Calculated properties

According to ωB97M-V//r2SCAN+rVV10, trifluoroacetylacetone (enol) adsorbed on Si(100)-(2×1), with one H on each dimer atom (coverage 0.85 per nm², reacted: C5H6O2F3 (with H from the surface, on Si), 1 O-H bond opened and 1 O-H bond formed) (remark: not checked against measurements; other products may be lower) has a reaction energy for chemisorption from the gas, with reaction at the surface (negative = exothermic) of -1.65 eV. According to HSE06, substitutional defect Ni_Pt in an unsupported 1T-PtSe2 sheet one monolayer thick (remark: such sites, shapes and spins missed their lab check) has a net spin polarization N_↑ − N_↓ in the -2 charge state of 2 Bohr magnetons, a separation between the Ni atom and its closest neighbour, Se, for q = -2 of 2.56 Å and a QB(Ni) at q = -2 of 0.74 e. According to ωB97M-V//ωB97X-D3(BJ), the gas-phase dissociative ionization e⁻ + YH(OMe)2 → Y(OMe)2⁺ + H + 2 e⁻ (remark: not checked against measurements) has a thermodynamic energy threshold E_thr at 0 K of 8.44 eV. According to r²SCAN, an O atom (bonded to 2 In and 1 Ga; to 2 In, 1 Ga and 1 Zn without the defect; 2.46 Å from the defect) at an O vacancy holding one H (charge +1; as H on metal; the missing O was bonded to 2 In, 1 Ga and 1 Zn; nearest metals In at 2.1 Å, Zn at 2.2 Å, Ga at 2.2 Å, In at 2.8 Å and Ga at 3.3 Å) in melt-quenched amorphous InGaZnO4 (quench rate 3 K/ps) (remark: not checked against measurements; a learned potential made the glass; includes a lasting rearrangement of the glass; without the cell's charged background, about 0.2 eV higher per unit of positive charge; with the core hole its sign may differ) has a ΔEB(O 1s, initial state) with respect to the pristine-film O average of -0.68 eV and an initial-state O 1s core-level binding energy shift relative to the same atom in the defect-free structure of -0.17 eV. According to r²SCAN, the 48 Ga atoms in amorphous InGaO_x (In/Ga = 1/2) (quenched, defect-free, sample ID 1) (remark: such values missed their lab check; a learned potential made the glass) has an avg. ⁷¹Ga QCC magnitude (C_Q, all sites) of 17.3 MHz, an average magnitude of C_Q(⁷¹Ga) for the 18 Ga atoms bonded to 4 O of 16.1 MHz, an average magnitude of C_Q(⁷¹Ga) for the 27 Ga atoms bonded to 5 O of 17.4 MHz and an average magnitude of C_Q(⁷¹Ga) for the 3 Ga atoms bonded to 6 O of 23.3 MHz. At the r²SCAN level, [100](001) slip in tetragonal molybdenum disilicide (#139) (glide plane in the 1.33 Å interlayer gap) (remark: not checked against measurements) shows a γus (normal relaxation only) of 3153 mJ/m², a u_max/u_slip on the γ-line, with relaxation only perpendicular to the slip plane of 0.5 and an ideal shear strength (atoms relaxed only normal to the slip plane) of 32.97 GPa. According to transition-state theory on optB88-vdW//r2SCAN+rVV10, Mo(CO)6 adsorbed on a full inhibitor layer of hexafluoroacetylacetone (enol) (bound by Hhfac + OH* → C5HO2F6* + H2O; 2.7 per nm²) on amorphous Al2O3 surface bearing 7.2 OH groups per nm² (supercell area of 1.11 nm²) (remark: not checked against measurements; one patch of a glass that a learned potential made; the slab has a lower form; with estimated vibrations) has an activation energy for molecular desorption from the Arrhenius equation at 250 °C of 0.57 eV, a log10[k_des,mol (s⁻¹)] at 150 °C of 9.6, a log10[k_des,mol (s⁻¹)] at 250 °C of 10.9 and a log10[k_des,mol (s⁻¹)] at 350 °C of 11.8. At the r²SCAN level, Sn at the Cu/α-Al2O3 coincidence phase boundary, (111) plane of Cu against the Al-terminated (0001) plane of α-Al2O3 (1 solute per 0.72 nm², 13:4 surface unit cell match, twist angle 13.9°, Al2O3 strain -4.2% and -4.2%) (remark: not checked against measurements; an idealized interface, with no sites tried inside the Al2O3; the cell's two interfaces act on each other across the thin layer; the fracture surfaces are metastable) shows an E_seg^FS, solute from a bulk substitutional site in Cu to the Cu fracture surface (negative = binding) of -1.83 eV. At the r2SCAN+rVV10 level, the reaction Al* + F* + H2(g) → AlH* + HF(g) at the added Al atom (originally bonded to 5 F) on defective α-AlF3(01-12) surface with one AlF3 added as an ad-unit (cell area 1.92 nm²) (remark: not checked against measurements) shows a reaction energy of the ligand's uptake of 1.75 eV. At the scalar-relativistic r2SCAN level, an isolated system of one neutral neon atom and one neutral thallium atom (lowest state found, φ defined by V(r) = (Z_1Z_2e²/4πε_0r)φ(r)) (remark: not checked against measurements) shows a screening function φ(0.6 Å) of 0.0360, a screening function φ(0.7 Å) of 0.0247 and a screening function φ(0.8 Å) of 0.0174. At the binary-encounter-Bethe (BEB) theory on Hartree-Fock orbitals with an ωB97M-V threshold level, gaseous [LiI]2 (name: lithium iodide dimer) (remark: not checked against measurements) shows a total ionisation cross section σ_ion for 10 eV electrons of 0.244 Å², a total ionisation cross section σ_ion for 12 eV electrons of 2.47 Å², a total ionisation cross section σ_ion for 15 eV electrons of 5.80 Å², a total ionisation cross section σ_ion for 20 eV electrons of 9.57 Å², a total ionisation cross section σ_ion for 30 eV electrons of 13.2 Å² and a total ionisation cross section σ_ion for 50 eV electrons of 14.7 Å². At the r2SCAN-D4//ωB97X-D3(BJ) level, the gas-phase electron-impact dissociative ionization e + MnI(CO)3 → Mn(CO)3⁺ + I + 2e (remark: not checked against measurements; a ground state's spin is unsure) shows a thermodynamic energy threshold E_thr at 0 K of 10.40 eV. At the r2SCAN+rVV10//rev-vdW-DF2 level, C2* → 2 C* on the Rh(111) surface (remark: not checked against measurements; the slab's lower magnetic state isn't used) shows a reaction energy E_rxn, non-interacting separate adsorbates of -0.90 eV. At the r2SCAN+rVV10 level, a gain peak (mostly the symmetric C-H stretch of CH3 bonded to C) in the infrared difference spectrum (after less before, reacting groups only, field normal to the surface, 20 cm-1 line width) of the step OH* + EtSH → SEt* + H2O on hydroxylated monoclinic HfO2(-111), with 2.3 terminal OH and 2.3 bridging OH per nm² (1.3 nm² cell) (remark: such values missed their lab check in r2SCAN+rVV10; the product may have lower forms) shows a vibrational frequency in the harmonic approximation of 3008 cm⁻¹. At the HSE06 level, an O vacancy with added H near the interface of amorphous Al2O3 on bixbyite In2O3(001) (7.3 Å into the bixbyite In2O3 from interface 1) (remark: one site in one model; the passivant doesn't stay bonded at the defect; this method missed its lab check) shows a 115In isotropic hyperfine interaction at the main spin-bearing atom, charge state +2 of 2802.7 MHz. According to HSE06 on r2SCAN+rVV10 geometries, a free-standing Hf0.5Zr0.5O2 slab (parent phase: tetragonal P42/nmc, orientation: (001), cation layers: 6) (indexed on a 3.6 × 3.6 × 5.2 Å cell, Hf and Zr in alternate planes, at +1.5% biaxial strain, bare, held to its symmetry) (remark: not checked against measurements; keeps its phase only while its symmetry is held; the k-mesh can miss a band edge) has an ionisation energy (mean of both faces) of 8.14 eV, an electron affinity χ (two-surface average) of 3.09 eV and a calculated band gap Eg (counting any surface states) of 5.05 eV. According to LAK + Boltzmann transport with a constant mean free path, body-centered tetragonal indium (cell and coordinates from the r²SCAN meta-GGA) (remark: the same calculation in r2SCAN missed its lab check; the mean Hall coefficient's sign depends on the scattering that is assumed) has a weak-field ordinary Hall coefficient at 295 K with the magnetic field along the a axis of -0.320 ×10⁻¹⁰ m³/C, an ordinary part of the weak-field Hall coefficient at 295 K for H//c (RH < 0 if electron-like) of 0.913 ×10⁻¹⁰ m³/C and an ordinary ⟨RH⟩ (295 K, B → 0, orientation average) of 0.091 ×10⁻¹⁰ m³/C. According to PBE0-D3(BJ)/SMD//B3LYP-D4, the aqueous cleavage of the Si-O bond of Si(OSiH3)(OH)F-OSiH3 (a cluster model of SiO2) by water (3 further explicit waters, in pure water, an alternative to the lowest path found, associative path) (remark: this method missed its lab check) has an activation free energy at 25 °C (largest rise from the reactants or any earlier minimum) of 61.1 kJ mol⁻¹. According to r2SCAN molecular dynamics, the recoil ejection of Cl from the surface of initially clean Cu(111) surface with Cl at a coverage of 1.5 × 10¹⁴ cm⁻² (0.66 nm² slab at 0 K, outermost Cl with 3 bonds to substrate Cu, launched at 3.672 eV along the outward normal, single run) has an elevation of Cl relative to its starting height at an elapsed time of 13.45 fs of 0.58 Å, an elevation of Cl relative to its starting height at an elapsed time of 25.25 fs of 1.02 Å, an elevation of Cl relative to its starting height at an elapsed time of 42.32 fs of 1.55 Å, an elevation of Cl relative to its starting height at an elapsed time of 64.02 fs of 2.08 Å and an elevation of Cl relative to its starting height at an elapsed time of 85.92 fs of 2.51 Å. According to r2SCAN+rVV10, a wurtzite AlN(0001) film sandwiched between two Al(111) electrodes under short-circuit boundary conditions (idealized single-domain stack with sharp interfaces, film of 8 cation planes, its in-plane lattice imposed on cubic close-packed Al) (remark: this method missed its lab check; an electrode reconstructed; includes any change in the interface's bonding) has a change in electron Schottky barrier height on polarization reversal (P away from minus toward the electrode) of -0.09 eV, a Φn(P away from electrode) − Φn(P toward electrode), scaled to a thick film of -0.09 eV and an eff. screening length of -0.003 Å. At the r2SCAN+rVV10 level, a reconstructed, initially bare β-Ga2O3(010) surface with 10.2 HCl/nm² adsorbed (cell area 1.37 nm²) (remark: a rebuilt layer, which a real surface needn't reach) shows an avg. Bader partial charge prior to modification, surface O binding 1 added H of -1.29 e, a Q_Bader (mean, after modification) of surface O bonded to 1 added H of -1.29 e, an initial mean bond distance to back-bonded Ga neighbors, intact bonds, for surface O that takes up 1 added H of 1.900 Å and a mean O–Ga back-bond length after modification, intact back bonds of surface O bonded to 1 added H of 1.904 Å. At the optB88-vdW//rev-vdW-DF2 level, decomposition of surface-bound Ir(cyclo-CCHCHCHCH)(CH2CHCHCH2) to adsorbed Ir(CH2CHCHCH2) and adsorbed cyclo-CCHCHCHCH on iridium (111) (remark: the same calculation in rev-vdW-DF2 missed its lab check; the saddle has no imaginary mode on a rigid slab) shows an ETS − EIS, with the adsorbed reactant as initial state of 1.05 eV. At the PBEsol+SOC + Landauer transport level, the (11-24)[1-100] symmetric tilt GB in hcp Re (remark: the same calculation in r2SCAN missed its lab check) shows a resistance–area product (RA) of 1.37 fΩ m², a mean reflection coefficient for electrons of 57.7 % and a Landauer conductance per unit area of 0.4224 ×10¹⁵ S/m². According to RPBE ΔSCF on r2SCAN+rVV10 geometries, a surface Mo atom (bonded to 2 O and 10 Mo, and to Cl of the adsorbate; 1.1 Å below the adsorbate-free surface's top heavy atom; one of 2 alike) beside intact adsorbed TaCl5 on Mo(110), with half a layer of O in threefold hollows (2×1) (coverage 0.89 per nm²) (remark: its lab check passed, but had no case like this; at best metastable, as a reacted form is lower) has a Mo 3d5/2 binding energy (referenced to the Fermi level, calibrated to one measured line) of 228.26 eV and a Mo 3d5/2 BE shift from the substrate signal of 0.36 eV.